According to HSE12s, a (11-20)-oriented surface of rosiaite-type manganese antimonate (thickness t = 10.4 Å) has an ionization energy of 7.79 eV.
According to GGA-PBEsol, SmNi2Ge2 (I4/mmm, tetragonal) has a density of states within about 0.4 eV of the Fermi energy of 2.140 states/eV per atom, a spin polarisation in the vicinity of the Fermi level of 64.74 % and a max. atomic spin moment ms of 5.513 Bohr magnetons.
According to rev-vdW-DF2, a Mo atom occupying a Nb lattice site in WC-type niobium nitride (P-6m2, hexagonal) (doped with 12.5% molybdenum) has a density of states within about 0.4 eV of the Fermi energy of 0.169 states/eV per atom.
At the HSE level, a (0001)-oriented surface of Mg2CuAl (P63/mmc, hexagonal) (thickness t = 12.6 Å) shows a calculated band-gap energy of 0.00 eV.
At the GGA-PBEsol level, a (100)-oriented surface of CaCo2Si2 (I4/mmm, tetragonal) (thickness t = 5.8 Å) shows a mean nearest-neighbour (NN) spacing of 2.368 Å, a film thickness (nucleus to nucleus) of 4.121 Å and a minimum atomic pair distance r_min of 2.179 Å.
At the GGA-PBEsol level, the (110) surface of NbRu2RhAl2 (P4mm) (6.5 Å film) shows a surface energy per unit area of 2.34 J/m².
At the r²SCAN level, a neutral O interstitial in Zr8NO3 (C2/m) (36-atom cell, from the pure elements) shows an E_form of -5.06 eV.
At the r2SCAN+D3(BJ) level, an Al atom occupying a Ge lattice site in Ba2GeP2 (P21/c, monoclinic) (1 of 8 replaced) (remark: doubtful) shows a calculated largest eigenvalue gap in the neighborhood of the Fermi level of 0.340 eV.
According to AM05, the (001) surface of KAuS3 (C2/c) (6.9 Å film) (remark: doubtful: it includes the strain energy of another functional's geometry) has a surface energy per unit area of 0.07 J/m².
At the HSE level, a (100)-oriented surface of Na2MgSnSe4 (I-4, tetragonal) (thickness t = 10.3 Å) shows an ionization energy of 6.48 eV.
At the r²SCAN level, a neutral Ta-on-W antisite defect in Ta3W2 (I4/mmm, tetragonal) (periodic cell with 25 atoms) shows a density of states within about 0.4 eV of the Fermi energy of 0.917 states/eV per atom.
At the TASK level, Nb substituting for Bi (site 1 of 2) in BiTaO4 (P-1) (1 in 4) (remark: doubtful: differences from other cells or methods may come from unequal k-meshes, smearings or other settings) shows a max. atomic spin moment ms of 1.576 Bohr magnetons.
According to DFT-LDA, a neutral vacancy on the Ge sublattice in Cu2GeSTe2 (Cm, monoclinic) (30-atom supercell, elemental reference states) (remark: doubtful: it includes the strain energy of another functional's geometry) has an E_form of 1.18 eV.
At the HSEsol level, a (100)-oriented surface of ZrCoGe (Pnma, orthorhombic) (thickness t = 13.0 Å) (remark: doubtful: it includes the strain energy of another functional's geometry) shows a surface energy per unit area of 2.37 J/m².
According to TPSSh, Ag2CdSnS2Se2 (P1, triclinic) has a calculated band-gap energy of 0.87 eV.
At the r²SCAN level, Mg15Bi (P-6m2, hexagonal) shows a density of states within about 0.4 eV of the Fermi energy of 0.405 states/eV per atom.
According to DFT-LDA, the (100) surface of Pb4Se3Te (Imm2) (9.3 Å film) has an ionization energy of 4.68 eV.
At the GGA-PBEsol level, a (11-20)-oriented surface of Mg3Hf2 (R-3m, rhombohedral) (thickness t = 6.3 Å) shows a WF of 3.38 eV.
According to GGA-PBEsol, Pt4In (C2/c, monoclinic) (remark: doubtful: it relaxed to a cell whose proportions differ from the given one's by over 8%) has a density of states within about 0.4 eV of the Fermi energy of 0.626 states/eV per atom.
At the GGA-PBEsol level, neutral interstitial Sc in ScIn2S4 (Imma, orthorhombic) (28-atom supercell, elemental reference states) shows an E_form of -2.67 eV.
According to r²SCAN, a neutral vacancy on the N sublattice in Zr4BN3 (Pm-3m, cubic) (32-atom supercell, elemental reference states) (remark: doubtful) has an E_form of 3.79 eV.
According to GGA-PBEsol, the (110) surface of M-type GdTaO4 (C2/c) (14.4 Å film) has an ionization energy of 5.26 eV.
According to r²SCAN, neutral interstitial O in sodium germanate (Cm, monoclinic) (36-atom supercell, elemental reference states) has an E_form of 1.44 eV.
At the MS-B86bl level, a (10-10)-oriented surface of Y3NiGa3Si2 (P-62m, hexagonal) (thickness t = 5.9 Å) (remark: doubtful: it includes the strain energy of another functional's geometry) shows a surface energy per unit area of 1.10 J/m².